DFT results

RPBE at r2SCAN's lattice run on zinc(II) oxide (ZnO), Al-for-Zn substitution, charge +1, C3v symmetry, local vibrational mode: the 3rd highest of 5, mostly of atoms other than the defect's Al (remark: its lab check passed, but had no case like this) finished: harmonic wavenumber = 655 cm-1